Calculated properties

When La6Ir3Sn (space group P21/m) is calculated with Meep, on r2SCAN, the wire-grid polarisation extinction ratio for 365 nm light is 31.6 dB and the optical transmission through the wire-grid polarizer (WGP) at 365 nm is 65 %. We ran r2SCAN on Y5GaS4 (space group I4/m) and found that its volume is 22.1 Å3/atom. When HfTe4 (space group P4/mcc) is calculated with r2SCAN, harmonic, the minimum optical phonon frequency at q = 0 (r2SCAN, imaginary given as negative) is 59 1/cm, the r2SCAN maximum zone-center phonon frequency without the nonanalytic correction is 166 1/cm, the lowest cell-doubling phonon frequency (r2SCAN, negative if imaginary) is 24 1/cm, the most negative vibrational frequency with the r2SCAN meta-GGA (0 if all frequencies are real) is 0 1/cm, the highest frequency in the r²SCAN phonon dispersion is 168 1/cm and the r²SCAN mean phonon frequency is 105 1/cm. We ran strained cells' stresses (r2SCAN) on Th3PN3 (space group R-3) and found that its AMSET input longitudinal modulus is 177 GPa. We ran r2SCAN on SrBi2Ta2O9 (strontium bismuth tantalate) (space group I4/mmm) and found that its ρ_calc is 8.93 g/cm^3, its ΔE vs. competing phases is 21 meV/atom and its E_coh per atom is 6.00 eV per atom. Experimentally, SrBi2Ta2O9 (Cmc21) has a density of 8.801 g/cm³ (from XRD lattice parameters). When Sr2Pt4ZnSi3 (space group P-4m2) is calculated with r2SCAN, the net magnetic moment μ is 0.00 μ_B/atom. We ran PBEsol, harmonic on ScHf2Sn (space group Cmcm) (element: Sc) and found that its DFT-PBEsol per-axis ⟨u²⟩^(1/2) of Sc at T = 298 K is 0.09 Å. We ran r2SCAN+rVV10 on VBO4 (space group I-4) and found that its volume is 13.3 Å3/atom.